DFT results

Li on Cd's site in Cs2Cd3TeS3 (space group Pna21) was studied in r²SCAN+rVV10, against HSE06's band edges, where its donor ionization energy equals 1.87 eV, its acceptor transition level relative to the valence band maximum equals 0.96 eV and its depth of the defect's deepest level from the nearer band edge equals 0.96 eV.
YAgF4 (space group Pnma) was studied in r²SCAN, where its magnetic moment per atom equals 0.00 μB per atom.